Calculated properties

1. InZnON [No. 29]: Boltzmann equation in the hybrid HSE06 relative coherence contribution to the lattice thermal conductivity at 300 K (BTE, HSE06) 1.00 %, lattice thermal conductivity anisotropy ratio κ_max/κ_min at 300 K (BTE, HSE06) 1.20, lattice thermal conductivity along the least conductive direction at 300 K (BTE, HSE06) 24.86 W/mK, mean relative phonon linewidth at 300 K (BTE, HSE06) 0.89 %, average lattice thermal conductivity at 300 K (HSE06) 27.2 W/mK
2. monoclinic Ga₂O₃: Boltzmann equation in the hybrid HSE06 relative coherence contribution to the lattice thermal conductivity at 300 K (BTE, HSE06) 2.02 %, lattice thermal conductivity anisotropy ratio κ_max/κ_min at 300 K (BTE, HSE06) 1.65, lattice thermal conductivity along the least conductive direction at 300 K (BTE, HSE06) 12.56 W/mK, mean relative phonon linewidth at 300 K (BTE, HSE06) 1.42 %, average lattice thermal conductivity at 300 K (HSE06) 16.35 W/mK [experimental value: thermal conductivity 21 W/(m K) (β)]